First-principles data

Calculations on the (001) surface of MnO2 (space group Fd-3m) (6.0 Å film) with DFT-HSE06 (remark: not the ground state) yield a CBM depth below vacuum of 4.83 eV. Experiment gives MnO2 (β, P42/mnm) an electron affinity of 5.29 eV (pyrolytic, n-type, high vacuum after heat treatment).

With HISS, we obtain for a (100) film of AgZnVO4 (about 8 Å thick, with S for the outermost O) a CBM depth below vacuum of 4.45 eV.

With HSE06+D3(BJ), we obtain for a 2D sheet of VHf3S4Se4 (space group Pm) (1 ML) (remark: doubtful) a CBM depth below vacuum of 6.02 eV.

With DFT-PBEsol, we obtain for BiNa2Rb(100) (space group Pmmn) (10.9 Å thin film) a CBM depth below vacuum of 3.00 eV.

Calculations on a 2D sheet of ordered BiSbS0.5Te2.5 (space group Cm) (number of layers: 2) with r2SCAN+D3(BJ) yield a CBM depth below vacuum of 4.43 eV.

Calculations on the (11-20) surface of YTlGeBr6 (space group P312) (10.8 Å film) with DFT-PBEsol yield a CBM depth below vacuum of 3.31 eV.

Calculations on a (110)-oriented surface of AgBO2 (silver metaborate) (space group I-42d) (14.8 Å thin film) with revTPSS yield a CBM depth below vacuum of 4.25 eV.

With DFT-r2SCAN, we obtain for MnCaOS(100) (space group Cmc2_1) (3.7 Å thin film) (remark: not the ground state; doubtful: the cells may differ in a second way, such as a distortion that only some of them made, so their differences needn't come from the stated change) a CBM depth below vacuum of 2.31 eV.

With DFT-HSE06, we obtain for ordered NaCl0.8Br0.2(110) (space group C2/m) (15.1 Å thin film) a CBM depth below vacuum of 1.71 eV.

With DFT-HSE06, we obtain for VLuO3 perovskite(100) (8.3 Å thin film) a CBM depth below vacuum of 2.39 eV.

Calculations on Zn2BeTe3(11-20) (space group P3m1) (8.4 Å thin film) with DFT-PBEsol yield a CBM depth below vacuum of 3.36 eV.

With DFT-r2SCAN, we obtain for the (001) surface of CdGa2GeO6 (space group C2/c) (7.9 Å film) a CBM depth below vacuum of 5.32 eV.